aqueous cleavage of the Al-O bond of Al(OH)2(H2O)-OSi(OH)3 (a cluster model of a silicate of Al) by HF2⁻ with NH4⁺, 3 further explicit waters, etchant at 1 mol/L, its parts already together, a path on which the metal first binds the new group / PBE0-D3(BJ)/SMD//B3LYP-D4 (remark: this method missed its lab check; includes the metal's uptake of water; the metal may hold too few waters; forms with a further bridge, which can be much lower, were left out) / Gibbs energy of the third intermediate relative to the separated reactants (with the bond whole and a new group other than water on the metal, 25 °C): -45.2 kJ/mol / Gibbs energy of the product complex relative to the separated reactants (25 °C): -64.5 kJ/mol
aqueous Si-O scission with NH3 as the etching species (Si(OH)2F-OSi(OH)3 cluster for SiO2), 3 further explicit waters, etchant at 1 mol/L, associative path / PBE0-D3(BJ)/SMD//B3LYP-D4 (remark: this method missed its lab check) / Gibbs energy of the third intermediate relative to the separated reactants (adduct, 25 °C): 78.1 kJ/mol / Gibbs energy of the fourth transition state relative to the separated reactants (Si-O breaks, 25 °C): 85.2 kJ/mol / Gibbs energy of the product complex relative to the separated reactants (25 °C): 21.8 kJ/mol
tin-oxo resist model compound Sn(CH3)(OH)2-OSn(OH)2CH3 undergoing Sn–O cleavage by HF in aqueous medium, 3 further explicit waters, etchant at 1 mol/L, a path on which the metal first binds the new group / ωB97M-V/SMD//B3LYP-D4 (remark: this method missed its lab check; includes the metal's uptake of water; the metal may hold too few waters; forms with a further bridge, which can be much lower, were left out) / Gibbs energy of the third intermediate relative to the separated reactants (with the bond whole and a new group other than water on the metal, 25 °C): -22.1 kJ/mol / Gibbs energy of the product complex relative to the separated reactants (25 °C): -23.1 kJ/mol
Si–N bond cleavage by aqueous HF2⁻ in the silicon nitride cluster model Si(NH2)F2-N(SiH3)2, 3 further explicit waters, etchant at 1 mol/L, associative path / ωB97M-V/C-PCM//B3LYP-D4 (remark: this method missed its lab check) / Gibbs energy of the third intermediate relative to the separated reactants (adduct, 25 °C): -39.2 kJ/mol / Gibbs energy of the fourth transition state relative to the separated reactants (H transfer, 25 °C): -10.9 kJ/mol / Gibbs energy of the fourth intermediate relative to the separated reactants (adduct, 25 °C): -39.9 kJ/mol / Gibbs energy of the fifth transition state relative to the separated reactants (2 H transfers, 25 °C): -3.6 kJ/mol / Gibbs energy of the fifth intermediate relative to the separated reactants (adduct, 25 °C): -29.8 kJ/mol / Gibbs energy of the sixth transition state relative to the separated reactants (Si-N breaks, 25 °C): -22.6 kJ/mol
the aqueous cleavage of the Si-O bond of SiF3-OSi(CH3)3 (a cluster model of a silylated oxide or low-k film) by HF with H3O⁺, 3 further explicit waters, etchant at 1 mol/L, its parts already together, associative path / LC-ωPBE-D3(BJ)/SMD//B3LYP-D4 (remark: this method missed its lab check) / Gibbs energy of the third intermediate relative to the separated reactants (adduct, 25 °C): 19.0 kJ/mol / Gibbs energy of the fourth transition state relative to the separated reactants (Si-O breaks, 25 °C): 45.9 kJ/mol / Gibbs energy of the product complex relative to the separated reactants (25 °C): 29.0 kJ/mol
the aqueous cleavage of the Ti-O bond of TiF3-OTi(OH)3 (a cluster model of TiO2) by HF2⁻, 3 further explicit waters, etchant at 1 mol/L, a path on which the metal first binds the new group / LC-ωPBE-D3(BJ)/SMD//B3LYP-D4 (remark: this method missed its lab check; includes the metal's uptake of water; the metal may hold too few waters; forms with a further bridge, which can be much lower, were left out) / Gibbs energy of the third intermediate relative to the separated reactants (with the bond whole and a new group other than water on the metal, 25 °C): -63.6 kJ/mol / Gibbs energy of the fourth transition state relative to the separated reactants (Ti-O breaks, 25 °C): -23.6 kJ/mol / Gibbs energy of the product complex relative to the separated reactants (25 °C): -59.8 kJ/mol
attack of HF2⁻(aq) that breaks the Ga–O bond of Ga(OH)2(H2O)-OSi(OH)3 (a cluster representing gallium silicate), 3 further explicit waters, etchant at 1 mol/L, a path on which the metal first binds the new group / ωB97M-V/C-PCM//B3LYP-D4 (remark: this method missed its lab check; includes the metal's uptake of water; the metal may hold too few waters; forms with a further bridge, which can be much lower, were left out) / Gibbs energy of the third intermediate relative to the separated reactants (with the bond whole and a new group other than water on the metal, 25 °C): -46.2 kJ/mol / Gibbs energy of the fourth transition state relative to the separated reactants (Ga-O breaks, 25 °C): -38.0 kJ/mol / Gibbs energy of the product complex relative to the separated reactants (25 °C): -41.7 kJ/mol
Ge-N bond-breaking reaction in wet etching of an oxidized germanium nitride surface (modeled as the cluster Ge(OH)3-NH2) by aqueous OH⁻, 3 further explicit waters, etchant at 1 mol/L, associative path / LC-ωPBE-D3(BJ)/SMD//B3LYP-D4 (remark: this method missed its lab check) / Gibbs energy of the third intermediate relative to the separated reactants (adduct, 25 °C): -10.7 kJ/mol / Gibbs energy of the fourth transition state relative to the separated reactants (Ge-N breaks, 25 °C): -4.5 kJ/mol / Gibbs energy of the product complex relative to the separated reactants (25 °C): -22.0 kJ/mol
aqueous cleavage of the Si-H bond of Si(SiH3)(NH2)(OH)-H (a cluster model of silicon with nitrogen) by F⁻, 3 further explicit waters, etchant at 1 mol/L, associative path / DLPNO-CCSD(T)/CBS//B3LYP-D4 plus ωB97M-V/SMD solvation (remark: this method missed its lab check) / Gibbs energy of the third intermediate relative to the separated reactants (adduct, 25 °C): 25.8 kJ/mol / Gibbs energy of the fourth transition state relative to the separated reactants (Si-H breaks, 25 °C): 79.8 kJ/mol / Gibbs energy of the fourth intermediate relative to the separated reactants (with the bond broken and a new group on the center, 25 °C): 41.9 kJ/mol / Gibbs energy of the fifth transition state relative to the separated reactants (H transfer, 25 °C): 45.7 kJ/mol / Gibbs energy of the product complex relative to the separated reactants (25 °C): -59.5 kJ/mol
the aqueous cleavage of the Si-Si bond of SiHF2-SiH3 (a cluster model of silicon) by HF2⁻, 3 further explicit waters, etchant at 1 mol/L, associative path / DLPNO-CCSD(T)/CBS//B3LYP-D4 plus ωB97M-V/SMD solvation (remark: this method missed its lab check) / Gibbs energy of the third intermediate relative to the separated reactants (with the bond broken and a new group on the center, 25 °C): 31.9 kJ/mol / Gibbs energy of the product complex relative to the separated reactants (25 °C): -148.3 kJ/mol
aqueous-phase oxidation of Ge(OH)3-SiH3 (a cluster representing SiGe) at the Ge-Si bond by the HO2⁻ ion, 3 further explicit waters, etchant at 1 mol/L, multistep oxidation / LC-ωPBE-D3(BJ)/SMD//B3LYP-D4 (remark: this method missed its lab check) / Gibbs energy of the third intermediate relative to the separated reactants (with the bond broken and nothing in its place, 25 °C): -5.8 kJ/mol / Gibbs energy of the fourth transition state relative to the separated reactants (Si-O breaks and H transfer, 25 °C): -6.3 kJ/mol / Gibbs energy of the fourth intermediate relative to the separated reactants (with the bond broken and nothing in its place, 25 °C): -44.3 kJ/mol / Gibbs energy of the fifth transition state relative to the separated reactants (Ge-O forms, O-O breaks and 2 H transfers, 25 °C): 49.4 kJ/mol / Gibbs energy of the product complex relative to the separated reactants (25 °C): -441.7 kJ/mol
Si–N bond cleavage by aqueous OH⁻ in the silicon nitride cluster model Si(NH2)(OH)2-NH2, 3 further explicit waters, etchant at 1 mol/L, associative path / ωB97M-V/SMD//B3LYP-D4 (remark: this method missed its lab check) / Gibbs energy of the third intermediate relative to the separated reactants (adduct, 25 °C): 3.8 kJ/mol / Gibbs energy of the fourth transition state relative to the separated reactants (H transfer, 25 °C): 26.0 kJ/mol / Gibbs energy of the fourth intermediate relative to the separated reactants (adduct, 25 °C): 12.5 kJ/mol / Gibbs energy of the fifth intermediate relative to the separated reactants (adduct, 25 °C): 9.3 kJ/mol / Gibbs energy of the product complex relative to the separated reactants (25 °C): -48.1 kJ/mol